DFT results

When TiMo<sub>3</sub>S<sub>6</sub>Te<sub>2</sub> in P3m1 (-1.5% biaxial strain in the (0001) plane) is calculated with r2SCAN+D3(BJ), the strain along the (0001) plane normal is 0.621 %. When BeZnTe2 in R3m (+3% biaxial strain in the (0001) plane) is calculated with r2SCAN, the strain along the (0001) plane normal is -1.419 %. When InGa<sub>5</sub>P<sub>5</sub>Sb in P3m1 (-1.2% biaxial strain in the (0001) plane) is calculated with r2SCAN, the strain along the (0001) plane normal is 0.451 %. When Sn<sub>3</sub>S<sub>5</sub>Se in P31m (+0.75% biaxial strain in the (0001) plane) is calculated with r2SCAN+D3(BJ), the strain along the (0001) plane normal is -0.614 %. We ran r2SCAN+D3(BJ) on ordered InSe<sub>0.75</sub>S<sub>0.25</sub> in R3m (+1% biaxial strain in the (0001) plane) and found that its strain along the (0001) plane normal is -0.774 %. When In2AlAsSb2 in P3m1 (+2% biaxial strain in the (0001) plane) is calculated with r2SCAN, the strain along the (0001) plane normal is -1.079 %. We ran HSE06 on Ba<sub>3</sub>Sb<sub>2</sub>O<sub>8</sub> in R-3m (+2.4% biaxial strain in the (0001) plane) and found that its strain along the (0001) plane normal is -1.483 %. When ordered PtS<sub>0.5</sub>Se<sub>1.25</sub>Te<sub>0.25</sub> in P3m1 (+1.5% biaxial strain in the (0001) plane) is calculated with r2SCAN+D3(BJ), the strain along the (0001) plane normal is -3.018 %.